Compound  Symmetry  Case  Method  Remark  Result
Si dangling bond (backed by three O) with added O near the interface of SiO2 on the polar faces of 4H-SiC  -  depth 4.6 Å from interface 1 into amorphous SiO2, 4H-SiC Si face (0001)  HISS  one site in one model; the site was built around H, so may be tight; a lower structure may be missing; the passivant also bonds to other atoms; not checked against measurements  passivation energy (negative if exothermic) relative to molecular O2, for E_F at the 4H-SiC mid-gap -2.79 eV; passivation reaction energy (negative if exothermic) from H2O, releasing H2 (Fermi level at mid-gap of 4H-SiC) -0.03 eV
cubic CdS  No. 216  S-site F (F_S)  DFT (r2SCAN)  -  QTAIM charge of the F atom with the defect in the +1 charge state -0.79 e
SiCl3F adsorbed on Si-terminated tetragonal MoSi2(112)  -  -  r²SCAN+rVV10//rev-vdW-DF2  the same calculation in rev-vdW-DF2 missed its lab check  E_ad (negative = bound) -0.40 eV; formation energy referenced to gas-phase HF, SiH4, HCl and H2 -4.27 eV
the reaction MoCl5* → MoCl4* + Cl* on Si-terminated Mo3Si(110) precovered with 5.2 I per nm²  -  1.35 nm² cell  rev-vdW-DF2  -  breaking Mo-Cl bond distance at the TS 3.60 Å; absolute value of the transition-state imaginary frequency, frozen slab 16 1/cm; Bader charge on the adsorbate in the transition state (net) -0.68 e; ΔE_ZPE‡ for the forward reaction -0.01 eV
solid Ru(C11H19Si)2 (C11H19Si has SMILES CC(C)(C)[Si](C)(C)[c-]1cccc1)  -  molecular crystal, space group Pbcn, 4 formula units per primitive cell, hypothetical packing copied from the Fe analogue  rev-vdW-DF2  -  mass density 1.324 g/cm3; shortest lattice parameter 7.235 Å; second-largest lattice constant 12.010 Å; longest lattice parameter 26.553 Å
amorphous In-Zn oxide (In:Zn = 5:1)  -  O atom (bonded to 3 In and 1 Zn; to 3 In without the defect; 2.46 Å from the defect) at interstitial H (charge -1; as H on metal; nearest metals In at 2.0 Å, In at 2.0 Å, In at 2.7 Å, In at 3.1 Å and In at 3.2 Å)  DFT (r2SCAN)  such values missed their lab check; a learned potential made the glass; usually not the lowest form at this charge; includes a lasting rearrangement of the glass  electric quadrupole coupling constant C_Q of the O-17 nucleus -2.50 MHz; quadrupolar asymmetry 0.80
gas-phase reaction AlH2(dmap) → AlH2(CH3N(CH2)CH3) + CH3CHO  -  dmap: 1-dimethylamino-2-propoxide  rev-vdW-DF2//PBE0-D3(BJ)  not checked against measurements  Δ_rH(298 K) 235.4 kJ/mol
bond scission in MoO(NH)(OH)* to give MoO(NH)* and OH* on a β-Mo2N(001) slab terminated by Mo and N atoms  -  -  optB88-vdW//rev-vdW-DF2  this method puts whole depositions too far uphill  reaction energy with each species adsorbed separately -0.02 eV
an adlayer of CO on Ni/Si-terminated NiSi(010) (axes b < a < c)  -  1.16 nm² cell  optB88-vdW//rev-vdW-DF2  not checked against measurements  E_ads per adsorbate at 12.1 nm⁻² (average, negative = bound) -0.92 eV; E_ads per adsorbate at 13.9 nm⁻² (average, negative = bound) -0.79 eV
the aqueous oxidation of the Si-Si bond of SiH3-SiH3 (a cluster model of silicon) by H2O2 with F⁻  -  3 further explicit waters, etchant at 1 mol/L, its parts already together, multistep oxidation  LC-ωPBE-D3(BJ)/SMD//B3LYP-D4  this method missed its lab check; the change with temperature is unreliable  log10 of the Eyring rate constant per bond (s⁻¹) at 80 °C and 1 M preassociated etchant -6.9
thermal ALD of Rh on Rh(111) from Rh(Me-amd)(CO)2, then AlH3(N(CH3)3)  -  doses: 10 Pa for 2 s then 100 Pa for 10 s, with 5 s purges, Me-amd: N,N'-dimethylacetamidinate  a mean-field microkinetic model on RPBE//rev-vdW-DF2 (worse than guessing on published processes)  this model missed its lab check; the model has no sink for the precursor's carbon, so any that stays limits growth; unlimited, CVD-like growth from an endless supply of gas, off the film's composition, with solid RhAl favoured; the co-reactant alone keeps depositing its own metal  net Rh atom uptake per ALD cycle at 100 °C 0.91 atoms/nm²
gas-phase dissociation TaCl3(OEt) → TaCl3 + OEt  -  -  B2GP-PLYP-D3(BJ)//ωB97X-D3(BJ)  not checked against measurements; a ground state's spin is unsure; a structure keeps a stray imaginary mode  energy required to break the bond at T = 0 K 4.67 eV